When Sc5AuAg4 (P4/mmm) is calculated with PET-OMat-S (machine-learned potential), the wavenumber of the lowest-lying optical phonon at the Brillouin zone centre (negative if imaginary) is 42.19 cm⁻¹.
We ran GFN1-xTB (tight binding) on InAl3PAs3 (Pmm2) and found that its volume per atom is 22.8 Å^3/atom.
When Fe10SnPb (C2/m) is calculated with DFT-PBEsol, the heat of formation is 0.15 eV atom⁻¹.
When tetragonal Sn₂Si₅C (#82) (ε_biax = +3.6% in the (001) plane) is calculated with GFN1-xTB (tight binding), the volume per atom is 20.7 Å^3/atom.
We ran DFT-r2SCAN on tetragonal TaVIr₂ (#123) (P4/mmm atomic arrangement with 0% mixed pairs) and found that its volume per atom is 14.8 Å^3/atom.
We ran DFT-r2SCAN on tetragonal Nb₈V (#139) (uniaxial strain ε = -0.8% along [001]) and found that its cell length a is 9.841 Å, its unit-cell parameter c is 3.245 Å, its mass density is 8.394 g/cm³, its nearest-neighbor distance averaged over all atoms is 2.791 Å, its minimum first-shell distance around Nb is 2.773 Å and its longest center-to-vertex distance in the Nb coordination polyhedron is 3.331 Å.
We ran EAM (force field) on tetragonal Ta₇Mo (#139) (remark: without LO-TO splitting) and found that its highest optical phonon frequency at Γ is 187 cm⁻¹.
When monoclinic Zr₄Au (#12) is calculated with OFR2 (remark: doubtful: it includes the strain energy of another functional's geometry), the heat of formation is -0.22 eV atom⁻¹.